First-principles data

According to r²SCAN+rVV10//rev-vdW-DF2, cyclo[CH2CH2CH2CHCH] on D0₂₃ ZrAl3(110) with Al termination (remark: the same calculation in rev-vdW-DF2 missed its lab check) has a ΔE_ads (negative for stable adsorption) of -0.99 eV and a formation energy ΔEf with respect to gaseous CH4 and H2 of 4.44 eV. According to DFT-HSE06, the Ag interstitial in β-Si3N4 (charge -2, spin 1/2, about Cs symmetry, nucleus: N with 3 Si at 1.73 to 1.77 Å, 3.38 Å from the atom with the most spin, mean of 2 alike) (remark: this charge is never the stable one) has a ¹⁴N Fermi contact hyperfine constant of 8.29 MHz, a nitrogen-14 anisotropic hyperfine parameter (A∥ − a)/2 of 1.22 MHz, a CQ(¹⁴N) of -2.30 MHz, a nuclear quadrupole coupling asymmetry η of 0.07, an atomic spin population (Voronoi partitioning) of 0.028 electrons and a s-orbital spin population in the atom's PAW sphere of 0.003 electrons. At the DFT-r2SCAN level, a Zn atom (bonded to 4 O; 2.80 Å from the defect) at an O vacancy holding two H (charge 0; as two H on metals; the missing O was bonded to 2 In and 2 Zn; nearest metals Zn at 2.1 Å, Zn at 2.1 Å, In at 2.2 Å, In at 2.8 Å and Zn at 3.2 Å) in amorphous oxide of In and Zn in the atomic ratio 1:5 (remark: not checked against measurements; a learned potential made the glass; with the core hole its sign may differ) shows an initial-state ΔBE(Zn 1s) vs. the Zn mean in the defect-free film of -0.32 eV and a ΔEB(Zn 1s, initial state) with respect to the same site in the defect-free cell of -0.09 eV. At the HSE06 on r²SCAN geometries level, a Zn atom (bonded to 4 O; 3.53 Å from the defect) (the higher in coupling of 2 such) at an O vacancy (charge 0; the missing O was bonded to 3 In; nearest metals In at 1.9 Å, In at 2.0 Å, In at 2.6 Å, Ga at 2.7 Å and Ga at 3.2 Å) in amorphous multicomponent oxide with In, Ga and Zn cations in a mole ratio of 2:1:3 (remark: such values missed their lab check; a learned potential made the glass; the sign means little, as η is near 1) shows a ⁶⁷Zn quadrupolar coupling constant C_Q of 26.1 MHz. According to DFT-HSE06, a complex of a vacant Hf site and a vacant O site in m-HfO2 (O site surrounded by 3 Hf atoms averaging 2.08 Å away, m_tot(q = -1) = 1 μB, m_tot(q = -2) = 0 μB) (remark: one charge is never the lowest (negative U); such energies were too low in their lab check) has a vertical transition energy for radiative electron capture, initial charge state -1 of 2.58 eV and a vertical excitation energy from the defect level to the CBM, initial charge state -2 of 5.49 eV. According to LC-ωPBE-D3(BJ)/SMD//B3LYP-D4, the combined attack of HF and H3O⁺ on a SiH3-GeH3 cluster representing SiGe with Si–Ge bond rupture in aqueous medium (3 additional explicit water molecules, 1 M preassociated etchant, direct pathway without adduct formation) (remark: this method missed its lab check; the change with temperature is unreliable; ωB97M-V's barriers for Ge and SiGe are far above those from measured etch rates) has a log₁₀(k_TST/s⁻¹) per bond (80 °C, [preassociated etchant] = 1 M) of -8.2. At the rev-vdW-DF2 level, an ordered monolayer of the alkyne C12H5F17 (R-C≡CH → RCC* + ½ H2, R = 1H,1H,2H,2H-perfluorodecyl) on bare Co(0001) (3.17 molecules per nm², 1 per cell) shows a n(gauche) for the tail bonds of 0 per cell, an average number of bonds anchoring the adsorbate to the surface of 6 per molecule and an average C–Co bond length (molecule–surface) of 2.01 angstrom. According to r²SCAN+rVV10 with HSE06 band edges, As on Ga's site in GaAlSb2 (P-4m2) (an ordered alloy) has a ZPL energy for electron capture by the +1 charge state of 0.58 eV, a reorganisation energy λ for electron capture by a centre of charge +1 of 0.08 eV and a luminescence band width at 300 K for capture of an electron by the defect with charge +1 of 0.16 eV.